Simulation summary

Crystal, Space group, Theory, Result
hexagonal Sc-Al-Bi compound Sc6AlBi2, P-62m, r2SCAN, (ρλ)_max (worst transport axis) 49.4 ×10⁻¹⁶ Ω m²; transport spin polarization -24 %
monoclinic palladium rhodium telluride (Pd2RhTe4), C2/m, r2SCAN, imaginary dielectric function ε2 (interband only) at 0.5 eV 95; imaginary dielectric function ε2 (interband only) at 0.75 eV 64; imaginary dielectric function ε2 (interband only) at 1 eV 49; imaginary dielectric function ε2 (interband only) at 1.25 eV 33; imaginary dielectric function ε2 (interband only) at 1.5 eV 24; imaginary dielectric function ε2 (interband only) at 2 eV 16
monoclinic CCoNaO7P, P2_1, r2SCAN+U, Curie–Weiss θ -15 K
rhombohedral Sr-Cu-Zn-Al compound Sr2CuZn6Al, R-3m, r2SCAN, plasma frequency ωp 3.52 eV; RMS Fermi velocity 4.58 ×10⁵ m/s; resistivity–mean free path product (ρλ) 19.5 ×10⁻¹⁶ Ω m²; smallest principal plasma frequency 3.30 eV; Drude plasma energy (maximum over directions) 3.62 eV; resistivity–mean free path product along the best axis 18.2 ×10⁻¹⁶ Ω m²
tetragonal Ta-Pd-Cu compound Ta3PdCu, I4mm, r2SCAN, 5d-projected local density of states at the Fermi level per eV per tantalum atom 0.64; 4d-projected local density of states at the Fermi level per eV per palladium atom 0.19; 3d-projected local density of states at the Fermi level per eV per copper atom 0.10
tetragonal Bi4C3Sc10, I4/mmm, r2SCAN, Bader partial charge averaged over Sc sites 1.48 e; Bader partial charge averaged over C sites -2.40 e; Bader partial charge averaged over Bi sites -1.91 e
monoclinic InP2RbS7, C2, r2SCAN+rVV10, computed minimum direct band gap 2.50 eV
C36H30Ge2O2, P-1, r2SCAN+rVV10, average volume per atom 10 Å3/atom